Calculated properties

Compound  Space group  Theory  DOS near E_F (about ±0.2 eV) [states/eV per atom]
WPtNi2Ge2  P4mm  optB88-vdW  0.689